First-principles data

At the r2SCAN+rVV10 level, PdO2F2 in P-1, no. 2 shows a formation energy of -0.9 eV per atom.

According to PET-OMAD-S (machine-learned potential), CsCdP in P6_3/mmc, no. 194 has a formation energy of -0.3 eV per atom.

At the TPSS level, Ba4PTe2I in I4/mmm, no. 139 (remark: doubtful: it includes the strain energy of another functional's geometry) shows a formation energy of -1.7 eV per atom.

According to r2SCAN, B4AsP3 in Cm has a formation energy of -0.4 eV per atom.

At the r2SCAN+rVV10 level, HfSi2 (hafnium disilicide) in P6_222, no. 180 shows a formation energy of -0.5 eV per atom.

At the r2SCAN level, ZrPt2O6 in P-31m shows a formation energy of -1.6 eV per atom.

According to OFR2, Zr2MnZn3 in R-3m (remark: doubtful: it includes the strain energy of another functional's geometry) has a formation energy of -0.3 eV per atom.

At the r2SCAN level, Y2SiS in R-3m shows a formation energy of -1.6 eV per atom.

According to HSE06, ordered K0.5Na1.5N2Cl in Cm, no. 8 has a formation energy of -0.7 eV per atom.

At the PET-OMAD-S+D3(BJ) (machine-learned potential) level, Ag2GaBTe4 in I-4, no. 82 shows a formation energy of 0.1 eV per atom.

According to PET-OMAD-S (machine-learned potential), CaAu2In in Fm-3m, no. 225 has a formation energy of -0.6 eV per atom.

According to BLYP, Y3CuSe6 in P-1 (remark: doubtful: it includes the strain energy of another functional's geometry) has a formation energy of -1.4 eV per atom.

According to LDA, ordered Sc0.5In0.25Al0.25N in Pm, no. 6 (remark: doubtful: it includes the strain energy of another functional's geometry) has a formation energy of -1.6 eV per atom.

At the LDA level, ordered Mg0.5Hg0.25Zn0.25Te0.75Se0.25 in Pm, no. 6 shows a formation energy of -0.6 eV per atom.

According to r2SCAN, Ti2Mo2C3 in I4/mmm has a formation energy of -0.5 eV per atom.

At the revTPSS level, Al3As2Sb in Imm2 (remark: doubtful: it includes the strain energy of another functional's geometry) shows a formation energy of -0.3 eV per atom.